Computed values

crystal  case  theory  remark  change in Gibbs energy on reaction at 25 °C [kJ/mol]
aqueous-phase reaction between Si(OCH2CH3)4 and H2O forming CH3CH2OH and Si(OH)(OCH2CH3)3  pure water as a continuum only, non-dissociated solutes at 1 mol/L  ωB97M-V/C-PCM//B3LYP-D4  checked against only a few measurements  -14.1
aqueous-phase reaction between CH3C(O)OOH and SiH3(GeH3) forming CH3COOH and SiH3(OGeH3)  pure water as a continuum only, non-dissociated solutes at 1 mol/L  DLPNO-CCSD(T)/CBS//B3LYP-D4 plus ωB97M-V/SMD solvation  checked against only a few measurements  -434.7
the aqueous reaction HF + H4O7Si4 (SMILES O[Si]12O[SiH]3O[SiH](O[SiH](O3)O1)O2) → H3FO6Si4 (SMILES F[Si]12O[SiH]3O[SiH](O[SiH](O3)O1)O2) + H2O  undissociated molecules at 1 mol/L in pure water, no explicit solvent  r²SCAN-D4/SMD//B3LYP-D4  checked against only a few measurements; the continuum hydrates HF too weakly  -19.9
aqueous-phase reaction between HF and GeF3(SnH3) forming GeF4 and SnH4  pure water as a continuum only, non-dissociated solutes at 1 mol/L  PBE0-D3(BJ)/SMD//B3LYP-D4  checked against only a few measurements; the continuum hydrates HF too weakly  61.5
the aqueous reaction Cl2 + Ga(OH)2(PH2)(H2O) → PH2Cl + GaCl(OH)2(H2O)  undissociated molecules at 1 mol/L in pure water, no explicit solvent  PBE0-D3(BJ)/SMD//B3LYP-D4  checked against only a few measurements  -262.8
aqueous-phase reaction between CH3C(O)OOH and GeH2(OH)(SiH3) forming CH3COOH and GeH(OH)2(SiH3)  pure water as a continuum only, non-dissociated solutes at 1 mol/L  r²SCAN-D4/SMD//B3LYP-D4  checked against only a few measurements  -366.0
aqueous-phase reaction between H2O and SiH(GeH3)(SiH3)2 forming Si(OH)(GeH3)(SiH3)2 and H2  pure water as a continuum only, non-dissociated solutes at 1 mol/L  DLPNO-CCSD(T)/CBS//B3LYP-D4 plus ωB97M-V/SMD solvation  checked against only a few measurements  -33.2
aqueous-phase reaction between HF and Si(OH)(OSiH3)2(NHSiH3) forming SiH3(OH) and SiF(OH)(OSiH3)(NHSiH3)  pure water as a continuum only, non-dissociated solutes at 1 mol/L  ωB97M-V/C-PCM//B3LYP-D4  checked against only a few measurements  -26.9